Mo2NiCuAl4 in Amm2 by PBEsol => wavenumber of the lowest-lying optical phonon at the Brillouin zone centre (negative if imaginary) 45.75 1/cm
Al3SbO7 in R3m, No. 160 by PBEsol => wavenumber of the lowest-lying optical phonon at the Brillouin zone centre (negative if imaginary) -47.89 1/cm, average electronic part of the relative permittivity 3.779, mean long-wavelength refractive index 1.944, double refraction (n_e − n_o) -0.138
Pb3GeO5 in P-43m by MACE-MPA-0 (machine-learned potential) => wavenumber of the lowest-lying optical phonon at the Brillouin zone centre (negative if imaginary) -155.1 1/cm
SnBi2Zr3 in Cmcm, No. 63 by PET-OMAD-S (machine-learned potential) => wavenumber of the lowest-lying optical phonon at the Brillouin zone centre (negative if imaginary) 36.44 1/cm
FePtSi in P63/mmc by r2SCAN => wavenumber of the lowest-lying optical phonon at the Brillouin zone centre (negative if imaginary) -300.7 1/cm
ScMnGe in Pnma by PBEsol (remark: not the ground state) => wavenumber of the lowest-lying optical phonon at the Brillouin zone centre (negative if imaginary) 98.58 1/cm
AgCu2Pd in P4/mmm, No. 123 by HSE12s => wavenumber of the lowest-lying optical phonon at the Brillouin zone centre (negative if imaginary) 98.76 1/cm
Al4In2As5P in P3m1, No. 156 by PET-MAD-S 1.6 (machine-learned potential) => wavenumber of the lowest-lying optical phonon at the Brillouin zone centre (negative if imaginary) 34.57 1/cm
LuAgS2 in R-3m, No. 166 by PET-OMat-S (machine-learned potential) => wavenumber of the lowest-lying optical phonon at the Brillouin zone centre (negative if imaginary) 23.75 1/cm
HfTaMo2O8 in C2/m by PET-OMat-S (machine-learned potential) => wavenumber of the lowest-lying optical phonon at the Brillouin zone centre (negative if imaginary) -941.5 1/cm
Co2MoW2Si4 in P3m1, No. 156 by PBEsol => wavenumber of the lowest-lying optical phonon at the Brillouin zone centre (negative if imaginary) 82.59 1/cm
Co3Nb3GeSi2 in P-6, No. 174 by PET-OMat-S (machine-learned potential) => wavenumber of the lowest-lying optical phonon at the Brillouin zone centre (negative if imaginary) 84.87 1/cm
NbCdF6 in Fm-3m, No. 225 by LDA => wavenumber of the lowest-lying optical phonon at the Brillouin zone centre (negative if imaginary) -60.19 1/cm
CoRh2MgC in P4/mmm, No. 123 by SevenNet-l3i5 (machine-learned potential) => wavenumber of the lowest-lying optical phonon at the Brillouin zone centre (negative if imaginary) 103.4 1/cm
SnSc4Te4 in C2/m, No. 12 by PET-OMAD-S (machine-learned potential) => wavenumber of the lowest-lying optical phonon at the Brillouin zone centre (negative if imaginary) 58.49 1/cm
Mg4SrGe3 in P4/mmm, No. 123 by SevenNet-0 (machine-learned potential) => wavenumber of the lowest-lying optical phonon at the Brillouin zone centre (negative if imaginary) 55.69 1/cm
Ta2MnFeIr2Al2 in P-4m2 by r2SCAN => wavenumber of the lowest-lying optical phonon at the Brillouin zone centre (negative if imaginary) 117.4 1/cm
AlLa4SiNO8 in P2_1/c, No. 14 by MACE-MPA-0 (machine-learned potential) => wavenumber of the lowest-lying optical phonon at the Brillouin zone centre (negative if imaginary) 67.35 1/cm
CuIr3 in I4/mmm, No. 139 by PBEsol => wavenumber of the lowest-lying optical phonon at the Brillouin zone centre (negative if imaginary) 138.2 1/cm
ordered Sb2SSe0.5Te1.5 in Imm2, No. 44 by MACE-MPA-0 (machine-learned potential) => wavenumber of the lowest-lying optical phonon at the Brillouin zone centre (negative if imaginary) -111.7 1/cm
Al3CoIr2 in P4/mmm, No. 123 by MACE-MPA-0 (machine-learned potential) => wavenumber of the lowest-lying optical phonon at the Brillouin zone centre (negative if imaginary) 87.94 1/cm
SnZnBr6 in R-3, No. 148 by PBEsol => wavenumber of the lowest-lying optical phonon at the Brillouin zone centre (negative if imaginary) 43.73 1/cm
AlCoTi2 in I4/mmm, No. 139 by EAM (force field) (remark: doubtful: it relaxed to a cell whose proportions differ from the given one's by over 8%) => wavenumber of the lowest-lying optical phonon at the Brillouin zone centre (negative if imaginary) 127.3 1/cm
PtCoNb6 in Pm-3, No. 200 by PET-OMat-S (machine-learned potential) => wavenumber of the lowest-lying optical phonon at the Brillouin zone centre (negative if imaginary) 117.0 1/cm
Sr2TeCl2 in R-3m, No. 166 by rev-vdW-DF2 => wavenumber of the lowest-lying optical phonon at the Brillouin zone centre (negative if imaginary) 65.77 1/cm
In7Ge5 in Pmm2, No. 25 by PET-MAD-S 1.6 (machine-learned potential) => wavenumber of the lowest-lying optical phonon at the Brillouin zone centre (negative if imaginary) -51.89 1/cm
PtAu8 in I4/mmm by PBEsol => wavenumber of the lowest-lying optical phonon at the Brillouin zone centre (negative if imaginary) 73.38 1/cm
Sn6S2PoTe3 in C2/m, No. 12 by PET-MAD-S 1.6 (machine-learned potential) => wavenumber of the lowest-lying optical phonon at the Brillouin zone centre (negative if imaginary) -60.82 1/cm
Mg4YLaCa2Si4 in C2/m, No. 12 by PBEsol => wavenumber of the lowest-lying optical phonon at the Brillouin zone centre (negative if imaginary) 37.22 1/cm
ordered In0.5Al0.5Se in C2/c, No. 15 by r2SCAN => wavenumber of the lowest-lying optical phonon at the Brillouin zone centre (negative if imaginary) 24.07 1/cm
Co7Pd2 in P-31m by PET-OMat-S (machine-learned potential) => wavenumber of the lowest-lying optical phonon at the Brillouin zone centre (negative if imaginary) 96.80 1/cm
C18H10Te4 in P-1, No. 2, P = 4.5 GPa by PET-OMat-S+D3(BJ) (machine-learned potential) => wavenumber of the lowest-lying optical phonon at the Brillouin zone centre (negative if imaginary) 48.49 1/cm